Computed values

We ran PET-OMat-S (machine-learned potential) on LaYGa2O6 in R32 (+1% uniaxial strain along [0001]) and found that its average volume per atom is 11.9 A^3/atom.

We ran DFT (LDA) on Sc2SeTe2 in R3m and found that its stiffness matrix element C13 is 18.28 GPa, its stiffness matrix element C33 is 55.47 GPa, its stiffness matrix element C44 is 16.09 GPa and its Poisson's ratio from the Hill-averaged bulk and shear moduli is 0.250.

We ran DFT (PBE) on Al4PAs3 in Amm2 and found that its a-axis lattice constant is 4.017 angstrom, its b-axis length is 8.031 angstrom, its c lattice constant is 11.35 angstrom, its ρ_calc is 3.298 g/cm³, its mean NN distance is 2.438 angstrom and its d_min(Al–first shell) is 2.411 angstrom.

When NbCrCN in P3m1 is calculated with DFT (PBEsol) (remark: doubtful: it includes the strain energy of another functional's geometry), the formation enthalpy is -0.57 eV atom⁻¹.

When Ti2NbN3 in I4/mmm ((001) in-plane biaxial strain of +0.75%) is calculated with DFT (PBEsol), the average volume per atom is 9.9 A^3/atom.

When orthorhombic-II hafnium oxide ((100) in-plane biaxial strain of -2.25%) is calculated with DFT (PBE), the strain energy Es is 13.17 meV atom⁻¹ and the average in-plane stress (σxx + σyy)/2 (tensile > 0) is -9.860 GPa.

When LiCaGa in P-6m2 (-2.4% biaxial strain in the (0001) plane) is calculated with DFT (r2SCAN), the a-axis lattice constant is 4.694 angstrom, the c lattice constant is 10.64 angstrom, the ρ_calc is 2.865 g/cm³, the mean NN distance is 2.876 angstrom, the d_min(Li–first shell) is 2.710 angstrom and the maximum distance from Li to its first-shell neighbors is 2.727 angstrom.

When SnGeN2 in I-42d (external pressure of 16 GPa) is calculated with DFT (PBEsol), the electronic density of states near the Fermi level (within about 0.2 eV) is 0.034 states/eV per atom.

When MgAg2In in Fm-3m is calculated with DFT (PBEsol), the average volume per atom is 18.3 A^3/atom.

We ran DFT (PBEsol) on a two-dimensional crystal of TiSSe (lattice parameters set to SnSSe values) (remark: doubtful) and found that its valence band maximum below the vacuum level is 5.69 eV.

We ran DFT (PBE) on magnesium oxide (MgO) ((111) in-plane biaxial strain of +1.5%) and found that its strain energy Es is 4.847 meV atom⁻¹ and its average in-plane stress (σxx + σyy)/2 (tensile > 0) is 5.281 GPa.

We ran DFT (PBEsol) on Zr3HfO8 in P-4m2 and found that its average electron effective mass is 0.82 m_e.